According to PBE0-D3(BJ), the gas-phase reaction SiMe3(acac) → SiMe3 + acac (acac: acetylacetonato) has a shortest Si-O distance to the leaving ligand in the reactant of 1.683 Å, a longest Si-O bond length to the leaving ligand in the reactant of 5.514 Å, a total Wiberg-Mayer bond order to the dissociating ligand of 0.70, a relaxed force constant of the bond that breaks of 364 N/m, a Q<sub>Bader</sub>(L), L = leaving ligand, reactant geometry of -0.86 e and a non-ZPE-corrected dissociation energy to fragments in their unrelaxed geometries of 453 kJ mol⁻¹.